## Pd9Al2In (Immm)
AM05 results
remark: doubtful: it includes the strain energy of another functional's geometry
alloy formation enthalpy from the I4/mmm parent compounds Pd3In and Pd3Al: 3.355 meV/atom